When an F atom (bonded to Ga of the surface) of reacted F2 (split into F (on As) and F (on Ga)) on bare (110) face of GaAs (coverage 0.74 × 10¹⁴ cm⁻²) is calculated with PBEsol ΔSCF on r²SCAN+rVV10 geometries (remark: not checked against measurements; other products may be lower), the F 1s core-level shift with respect to F bound to another F in gaseous F2 is -8.65 eV.

We ran PBEsol ΔSCF on r²SCAN+rVV10 geometries on an F atom (bonded to Cl) of intact adsorbed ClF3 on pristine (-111) facet of m-HfO2 (coverage 0.76 × 10¹⁴ cm⁻²) (remark: not checked against measurements; at best metastable, as a reacted form is lower; less sure, as electrons probably drifted into a level that the hole pulls down) and found that its F 1s CLS (ref. F bonded to Cl in ClF3 gas, heavy-neighbour distance 1.61 Å) is -5.01 eV.

When an F atom (in C4F6; bonded to C; one of 6 alike) of reacted hexafluorobutadiene (turned into C4H4F6N2 (with H4N2 from the slab, on Si)) on NH2/H-terminated Si(100)-(2×1) (one of each per dimer, all NH2 on the same side of the dimer row) (coverage 0.85 × 10¹⁴ cm⁻²) is calculated with HSE06 ΔSCF on r²SCAN+rVV10 geometries (remark: not checked against measurements; other products may be lower), the F 1s binding energy shift with respect to the mean F bonded to C in the free C4F6 molecule (6 atoms) is -3.48 eV.

We ran r²SCAN ΔSCF on r²SCAN+rVV10 geometries on an F atom (in F5W; bonded to W; F-W 1.90 Å) of the adsorbed product of the step WF6 → WF5* + F* on pristine Al(111) (coverage 0.91 × 10¹⁴ cm⁻²) (remark: not checked against measurements; the product may have lower forms) and found that its ΔBE(F 1s) vs. F bonded to W in WF6(g) (adsorbate-free surface work function Φ added) is -6.22 eV, its F 1s BE shift, initial-state part (adsorbate-free surface WF added, reference: F bonded to W in gas-phase WF6) is -3.51 eV and its F 1s BE shift due to final-state effects, referenced to F bound to W in WF6 vapor (WF of the adsorbate-free surface added to the BE) is -2.71 eV.

We ran PBEsol ΔSCF on r²SCAN+rVV10 geometries on an F atom (in C2F3O2; bonded to C; one of 3 alike) of the adsorbed product of the step OH* + CF3COOH → O2CCF3* + H2O on bixbyite-phase In2O3(111) after hydroxylation, with 3.4 OH/nm² in bridging positions (coverage 0.56 × 10¹⁴ cm⁻²) (remark: not checked against measurements; the product may have lower forms) and found that its F 1s binding energy shift relative to F bonded to C in gas-phase CF3COOH is -1.69 eV.

When an F atom (bonded to Si of the surface; one of 2 alike) of reacted F2 (split into 2 × F (on Si)) on OH/H-terminated Si0.5Ge0.5(100) (OH on Si and H on Ge of each dimer, alternating sides along the row) (coverage 0.82 × 10¹⁴ cm⁻²) is calculated with r²SCAN ΔSCF on r²SCAN+rVV10 geometries (remark: not checked against measurements; one random arrangement of the alloy; other products may be lower), the F 1s core-level shift with respect to F bound to another F in gaseous F2 is -6.09 eV, the F 1s initial-state shift vs F bound to F in gaseous F2 is -3.46 eV and the final-state contribution ΔE_final to the F 1s BE shift from F bonded to a neighboring F in gaseous F2 is -2.63 eV.

We ran PBEsol ΔSCF on r²SCAN geometries on a Be–F defect pair (Be_Ga–F_N) in hexagonal gallium(III) nitride (charge +1, atom: F with 3 Ga at 2.10 to 2.15 Å and 1 Be at 2.60 Å, part of the defect) (remark: such values missed their lab check, which had only other elements) and found that its F 1s BE shift referenced to the fluorine-on-nitrogen defect with charge +2 is -0.53 eV.

We ran PBEsol ΔSCF on r²SCAN geometries on a F–Sc defect pair (F_O–Sc_Hf) in ordered Hf0.5Zr0.5O2 [Pc] (polar orthorhombic phase, Hf and Zr in alternate (001) planes, charge -2, on the O site with 2 Zr at 2.04 to 2.16 Å and 1 Hf at 2.13 Å, atom: F with 2 Zr at 2.20 to 2.25 Å, 1 Sc at 2.27 Å and 6 O at 2.53 to 2.83 Å, part of the defect) (remark: such values missed their lab check, which had only other elements) and found that its F 1s BE shift referenced to the fluorine-on-oxygen defect with charge +1 is -0.91 eV.

We ran HSE06 ΔSCF on r²SCAN+rVV10 geometries on an F atom (in F4Mo; bonded to Mo; F-Mo 1.82 Å) of reacted MoF6 (split into F4Mo (on Ga and O) and 2 × F (on Ga)) on bare β-Ga2O3(010) (coverage 0.73 per nm²) (remark: not checked against measurements; the surface is metastable, as it has a lower form; other products may be lower; less sure, as electrons probably drifted into a level that the hole pulls down) and found that its F 1s binding energy shift relative to F bonded to Mo in gas-phase MoF6 is -1.55 eV.

When an F atom (bonded to C; F-C 1.35 Å; one of 2 alike) of intact adsorbed hexafluorobutadiene on clean, distorted cubic TaN(100) surface (coverage 0.65 × 10¹⁴ cm⁻²) is calculated with PBEsol ΔSCF on r²SCAN+rVV10 geometries (remark: not checked against measurements; the thin slab distorts; the surface is metastable, as it has a lower form; the slab is probably too thin, so it may be 0.4 eV off; at best metastable, as a reacted form is lower), the ΔEB(F 1s) + Φ(adsorbate-free surface), relative to gaseous C4F6 F bonded to C at 1.35 Å is -3.04 eV.

We ran HSE06 ΔSCF on r²SCAN+rVV10 geometries on an F atom (in a molecule with no bond to the surface; bonded to Cl; accepting an H bond from O; one of 2 alike) of intact adsorbed ClF3 on a-InGaZnO4 with OH coverage of 6.9 nm⁻² (coverage 0.86 × 10¹⁴ cm⁻²) (remark: not checked against measurements; one small patch, and a learned potential made the glass; the surface is metastable, as it has a lower form; at best metastable, as a reacted form is lower; less sure, as electrons probably drifted into a level that the hole pulls down; a charge-transfer final state, so the main line may lie higher) and found that its F 1s binding energy shift with respect to the mean F bonded to Cl in the free ClF3 molecule (2 atoms) is -2.99 eV.

When an Al–F defect pair (Al_Ge–F_O) in rutile germania [P4_2/mnm] (charge 0, atom: F with 1 Al at 1.94 Å, 2 Ge at 2.01 to 2.08 Å and 1 O at 2.40 Å, part of the defect) is calculated with HSE06 ΔSCF on r²SCAN geometries (remark: such values missed their lab check, which had only other elements), the F 1s BE shift referenced to the fluorine-on-oxygen defect with charge +1 is -0.40 eV.